Simulation summary

With MS-B86bl, we obtain for Pd5InSe (P4/mmm, No. 123) a mean density of states in a window of roughly ±0.4 eV centred on EF of 0.436 states/eV per atom.
Calculations on RaBiO2I (Cmcm, No. 63) with HLE16 yield a computed smallest direct gap of 4.065 eV.
Calculations on BaFe2B2O7 (R32) with DD-RSH-CAM (remark: not the ground state) yield a computed maximum gap around the Fermi energy of 7.215 eV, a computed highest occupied to lowest unoccupied eigenvalue gap of 7.215 eV and a highest spin magnetic moment among all atomic sites of 4.237 μ_B.
Calculations on Sn5GeSe6 (C2/m, No. 12) with r2SCAN yield a minimum distance between any two atoms of 2.877 Å.
Calculations on Nb2Mo3 (P4/mmm, No. 123) with HSE06 yield a computed electronic band gap of 0.00 eV.
Calculations on the (10-10) facet of Mn3Ni (P6_3/mmc, No. 194) (12.8 Å film) with r2SCAN yield a surface energy σ of 2.97 J/m2.
Calculations on a 2D form of 1T-SnSSe (3 layers) with LDA (remark: doubtful) yield a valence band maximum below the vacuum level of 6.57 eV.
Calculations on Ba4CoTaO8 (Cmmm, No. 65) with HSE06 (remark: doubtful) yield a computed maximum gap around the Fermi energy of 2.816 eV.
With rVV10, we obtain for a neutral Se-on-Te antisite (Se_Te) (site 1 of 3) in ordered W0.75Mo0.25Se0.5Te1.5 (P-6m2, No. 187) (36-atom cell, from the pure elements) an energy of formation of -0.71 eV.
With PBEsol, we obtain for a neutral vacant I site (Va_I) in PrBi2O4I (P4/mmm, No. 123) (32-atom cell, from the pure elements) an energy of formation of 2.60 eV.
With r2SCAN, we obtain for a neutral Ru vacancy (6-fold site) in La8Ru3Pt2 (P-1) (26-atom cell) a mean density of states in a window of roughly ±0.4 eV centred on EF of 0.769 states/eV per atom.
With PBEsol, we obtain for Ir3ZnGa2 (P4/mmm, No. 123) a bulk modulus K of 244 GPa.
Calculations on a neutral Si-on-Cu antisite (site 1 of 3) in Sr2NiCu3Si2 (P3m1) (32-atom cell, from the pure elements) with PBEsol yield an energy of formation of 0.19 eV.
With LDA, we obtain for a neutral Tl vacancy in TlGeI3 (Pnma) (40-atom cell) a computed maximum gap around the Fermi energy of 1.782 eV and a computed highest occupied to lowest unoccupied eigenvalue gap of 0.000 eV.
Calculations on CaS2 (Immm) with r2SCAN yield a volume per atom of 23.5 Å³/atom.
With PBEsol+DMFT, we obtain for inverse Heusler Mn2CoGa (F-43m) a largest lasting magnetic moment of any d shell in the paramagnetic regime of 2.590 μ_B and a largest instantaneous d-shell magnetic moment of 2.985 μ_B.
Calculations on Sn at the Al position (Sn_Al) in Ni2AlO4 (I4_1/amd, No. 141) (1 in 4) with r2SCAN yield a mean density of states in a window of roughly ±0.4 eV centred on EF of 0.433 states/eV per atom, a spin polarisation in the vicinity of the Fermi level of 76.02 %, a net spin magnetic moment per cell of 13 μ_B and a highest spin magnetic moment among all atomic sites of 1.466 μ_B.
Calculations on a neutral Sc-on-Al antisite (Sc_Al) in Sc3RuAl2 (P4/mmm, No. 123) (24-atom cell) with r2SCAN yield a mean density of states in a window of roughly ±0.4 eV centred on EF of 0.521 states/eV per atom.
With r2SCAN, we obtain for a neutral vacant As site (Va_As) (site 3 of 4) in Al3As2Sb (Pm, No. 6) (48-atom cell) a computed highest occupied to lowest unoccupied eigenvalue gap of 0.157 eV.
Calculations on the (100) facet of PtPdZn4 (C2/m, No. 12) (4.1 Å film) with PBEsol yield a mean density of states in a window of roughly ±0.2 eV centred on EF of 0.376 states/eV per atom.
Calculations on a neutral vacant I site (Va_I) in NbCl2BrI (Immm, No. 71) (30-atom cell) with rVV10 yield a net spin magnetic moment per cell of 1 μ_B and a highest spin magnetic moment among all atomic sites of 0.148 μ_B.
With vdW-DF, we obtain for the (101) facet of Hf5VRu4 (P4/mmm, No. 123) (12.6 Å film) (remark: not the ground state; doubtful) a work function of 3.29 eV.
With GAM, we obtain for a neutral vacant Ta site (Va_Ta) in HfTaB4 (P6/mmm, No. 191) (54-atom cell) a mean density of states in a window of roughly ±0.4 eV centred on EF of 0.169 states/eV per atom.
Calculations on the (100) facet of Ir3Rh (I4/mmm, No. 139) (5.7 Å film) with r²SCAN+rVV10 yield a work function of 5.42 eV.
With HSE06, we obtain for Cs3Ca3SeI8 (Cm) (far pair) an a of 16.19 Å, a cell parameter along the b axis of 13.98 Å, a lattice parameter c of 11.93 Å and a minimum Se–Se separation of 5.935 Å.
With MS1, we obtain for La2Cu2P3 (P-1, No. 2) a mean density of states in a window of roughly ±0.4 eV centred on EF of 0.113 states/eV per atom.
With r2SCAN, we obtain for Sr2PtAl (R3m) a mean density of states in a window of roughly ±0.4 eV centred on EF of 0.772 states/eV per atom.
Calculations on TaMoSi (Pnma, No. 62) with SevenNet-l3i5 (machine-learned potential) yield a lowest optical phonon frequency at Γ (imaginary shown as negative) of 83.58 cm⁻¹.
Calculations on Y2SbTe (P4/mmm, No. 123) with r²SCAN+SOC yield a mean density of states in a window of roughly ±0.2 eV centred on EF of 0.366 states/eV per atom and a ⟨vF⟩ of 7.346 10⁵ m/s.
With HISS, we obtain for N substituting for B (5-fold site) in Sr3Rh8B6 (Fmmm) (1 in 12) a mean density of states in a window of roughly ±0.4 eV centred on EF of 0.160 states/eV per atom.
With HSE06, we obtain for a slab cut parallel to the (100) plane of Y2Ge3N4O3 (about 8 Å thick (on the ordered crystal's own axes)) a valence band maximum below the vacuum level of 5.28 eV.
Calculations on Fe at the Mo position (Fe_Mo) in V3Mo3Sb2 (R32, No. 155) (1 in 12) with PBEsol (remark: doubtful) yield a net spin magnetic moment per cell of 1.304 μ_B.